| formula | space group | system | functional | result |
|---|---|---|---|---|
| HfZr$_2$Pd$_2$ | P4/nmm, no. 129 | - | r2SCAN meta-GGA | density 9.92 g/cm³; energy above competing phases 33 meV/atom; cohesive energy 5.73 eV/atom; states at Fermi level 0.57 per eV per atom |
| Zr$_3$C$_2$ | Fddd, no. 70 | - | r2SCAN meta-GGA | density 6.28 g/cm³; energy above competing phases -11 meV/atom; cohesive energy 7.35 eV/atom; states at Fermi level 0.29 per eV per atom |
| La$_{24}$OTe$_{45}$I | Cm, no. 8 | - | r2SCAN meta-GGA | density 6.56 g/cm³; energy above competing phases 50 meV/atom; cohesive energy 4.48 eV/atom; states at Fermi level 0.14 per eV per atom |
| Pr$_3$Ni$_3$Sb$_4$ | I$\bar{4}$3d, no. 220 | - | r2SCAN meta-GGA | density 7.91 g/cm³; energy above competing phases 62 meV/atom; states at Fermi level 0.75 per eV per atom |
| Sc$_6$Ta$_2$C$_7$ | Fm$\bar{3}$m, no. 225 | - | r2SCAN meta-GGA | density 6.18 g/cm³; energy above competing phases 41 meV/atom; cohesive energy 6.93 eV/atom; states at Fermi level 0.26 per eV per atom |
| Ti$_5$Ge$_4$ | Pnma, no. 62 | - | r2SCAN meta-GGA | density 6.12 g/cm³; energy above competing phases -22 meV/atom; cohesive energy 5.05 eV/atom; states at Fermi level 0.52 per eV per atom |
| Cu$_3$Ga | P6$_3$/mmc, no. 194 | - | r2SCAN+rVV10 | density 9.02 g/cm³; energy above competing phases -4 meV/atom; cohesive energy 3.97 eV/atom; states at Fermi level 0.30 per eV per atom |
| GdAg$_8$Cd$_2$AuGe$_4$Te$_8$Se$_8$ | C2, no. 5 | - | r2SCAN+rVV10 | density 6.23 g/cm³; energy above competing phases 87 meV/atom; cohesive energy 3.20 eV/atom |
| BaCdTiTe$_4$ | Ama2, no. 40 | - | r2SCAN+rVV10 | density 5.29 g/cm³; energy above competing phases 83 meV/atom; cohesive energy 3.67 eV/atom |
| Ta3Se7 | Pmmn | no spin | r2SCAN+rVV10 | density 8.17 g/cm³; cohesive energy 5.22 eV/atom; states at Fermi level 0.293 per eV per atom |
| Ti$_3$PtAuC$_2$ | P2/m, no. 10 | - | revTPSS | density 10.36 g/cm³; states at Fermi level 0.46 per eV per atom |
| Ba$_3$In$_2$N$_4$ | C2/c, no. 15 | - | r2SCAN meta-GGA | density 6.38 g/cm³; energy above competing phases 224 meV/atom; cohesive energy 3.79 eV/atom |
| HfSi$_2$P$_4$ | R$\bar{3}$m, no. 166 | - | r2SCAN meta-GGA | density 4.12 g/cm³; cohesive energy 4.65 eV/atom; states at Fermi level 0.157 per eV per atom |
| ThTe$_2$ | P$\bar{3}$m1, no. 164 | - | r2SCAN+rVV10 | density 6.74 g/cm³; energy above competing phases 79 meV/atom; cohesive energy 5.13 eV/atom |
| MgZnP4 | P41 | - | LAK | density 2.72 g/cm³; energy above competing phases 20 meV/atom |
| SrLa$_6$Al$_2$ThN$_6$ | Amm2, no. 38 | - | r2SCAN meta-GGA | density 6.41 g/cm³; cohesive energy 5.43 eV/atom; states at Fermi level 0.355 per eV per atom |